First-principles data

| formula | space group | system | observed | functional | calculated bandgap [eV] |
|---|---|---|---|---|---|
| Rb₂CdF₂Cl₂ | I4/mmm | - | - | hybrid DFT (HSE06) | 5.30 |
| Pt₂AgAu | P2/m | +1% biaxial strain in the (001) plane | - | WC | 0.00 |
| HfNbC | R3m | - | - | SOGGA | 0.00 |
| ordered Zr₁.₇₅Ti₀.₂₅N | Imm2 | - | - | PBEsol+DMFT | 0.00 |
| RbC2N2Br | C2/m | -1.5% biaxial strain in the (001) plane | - | hybrid DFT (HSE06) | 6.67 |
| WRhNi4 | F-43m | - | - | mBEEF | 0.00 |
| Pb3Si5 | Cm | - | - | hybrid DFT (HSE06) | 0.00 |
| GeSi₅ | P3m1 | -2.25% biaxial strain in the (0001) plane | - | DFT (r2SCAN) | 0.51 |
| WNi4 | R-3m | on the lattice of WPd4 | - | HISS | 0.00 |
| HfZrSe₃Te | P3m1 | -1.5% uniaxial strain along [1-100] | - | HSE06+D3(BJ) | 0.00 |
| lithium iodide | P-3m1 | -0.5% uniaxial strain along [1-100] | unstrained LiI (NaCl structure, Fm-3m): band gap = 6.1 eV | DD-r²SCANH | 6.70 |
| Be₄Se₃O | P-43m | -1% uniaxial strain along [110] | - | hybrid DFT (HSE06) | 2.46 |
| LaAuSi₂ | R-3m | on the lattice of LaRhSi2 | - | vdW-DF3-opt1 | 0.00 |
| BaYAgS₂Se | Cmcm | - | - | DFT (LDA) | 1.37 |
| SrHfPt₂ | Cmmm | - | - | DFT-PBEsol | 0.00 |
| MgLaPt₂Zn₂ | P-3m1 | - | - | DFT-PBEsol | 0.00 |
| Ca₂La₄CoNi₃ | Cm | +2% biaxial strain in the (001) plane, other dimensions held | - | hybrid DFT (HSE06) | 0.00 |
| In₃AlP₂N₂ | Pmm2 | - | - | hybrid DFT (HSE06) | 0.41 |
| Ca2Cu3Sb | R-3m | on the lattice of Ca2Pd3Sb | - | hybrid DFT (HSE06) | 0.00 |
| Sr₂Cu₂Zn | Immm | - | - | hybrid DFT (HSE06) | 0.00 |
| VNb | Cmmm | - | - | N12-SX | 0.00 |
| CaLa₂InN | P4/mmm | on the lattice of SrLa2InN | - | DFT-PBEsol | 0.00 |
| LiIn₃As₂Te₂ | P-4m2 | - | - | TASK | 1.29 |
| Sb2Se2Te | R3m | -0.5% uniaxial strain along [0001] | - | HSE06+D3(BJ) | 0.42 |